Computed values

transition-state theory on r²SCAN+rVV10 run on amorphous SiO2 film surface with an areal OH density of 4.1/nm², reaction O-H* + Hf(OiPr)4 → O-Hf(OiPr)3* + iPrOH (Hf(OiPr)4 = tetraisopropoxohafnium) at a full inhibitor layer of bis(dimethylamino)dimethylsilane (bound by SiMe2(NMe2)2 + H* → SiC4H12N* + C2H7N; 2.1 per nm²), supercell area 1.45 nm², p_gas = 10 Pa (remark: not checked against measurements; an unconfirmed saddle; one patch of a glass that a learned potential made; the separated products may be too high; the slab has a lower form; with estimated vibrations) finished: log10 of the net rate per site in s⁻¹, ignoring competing reactions (150 °C) = -2.6, log10 of the net rate per site in s⁻¹, ignoring competing reactions (250 °C) = -3.1, log10 of the net rate per site in s⁻¹, ignoring competing reactions (350 °C) = -3.3